the reaction Ru(PhEt)(chd)* + O* → Ru(chd)* + cyclo[C(CH2CH3)CH(O)CHCHCHCH]* on Ru(10-15) precovered with 5.9 O per nm² (1.69 nm² cell, PhEt: ethylbenzene, chd: 1,3-cyclohexadiene) was studied in optB88-vdW//rev-vdW-DF2 (remark: the same calculation in rev-vdW-DF2 missed its lab check on clean surfaces' barriers; the layer rearranges into a higher form than its reference, and a lower one may exist; the search may have missed a lower arrangement of the layer; the clean surface's value is doubtful; the barrier may be too low, as DFT didn't follow the whole path; the clean surface was searched harder than the layer; only an estimate, as no saddle converged; the clean surface's cell may differ in width), where its ΔΔE_TS (covered − clean, each vs. gas phase) equals 1.65 eV.

the reaction RhCl(PF3)2* + B* → Rh(PF3)2* + BCl* on Rh(111) precovered with 23.5 B per nm² (1.57 nm² cell) was studied in rev-vdW-DF2 (remark: this method missed its lab check on clean surfaces' barriers; the layer has a lower arrangement that the search missed; the barrier may be far too high, as the path may not begin at the reactant's lowest pose; the surface itself rearranges; the layer rearranges into a higher form than its reference, and a lower one may exist; the search may have missed a lower arrangement of the layer; the clean surface's value is doubtful; the clean surface's cell may differ in width), where its ΔΔE_TS (covered − clean, each vs. gas phase) equals -0.13 eV.

Within RPBE//rev-vdW-DF2, the reaction MoO2(acac)2* → MoO2(CH3C(O)CHC(CH2)O)(acac)* + H* on Mo(321) precovered with 5.4 Al per nm² (1.67 nm² cell, acac: acetylacetonate) (remark: the clean surface was searched harder than the layer) is found to have a ΔΔE_TS (covered − clean, each vs. gas phase) of 0.58 eV.

Within RPBE//rev-vdW-DF2, the splitting of surface-bound (CH3)2NNH2 into surface-bound CH3N(CH2)NH2 and H on the iridium (111) surface already carrying 1.9 cyclopentadienyl ligands per square nanometer (lateral cell area: 1.61 nm²) (remark: the layer has a lower arrangement that the search missed; the clean surface's cell may differ in width) is found to have a ΔΔE_TS (covered − clean, each vs. gas phase) of 0.72 eV.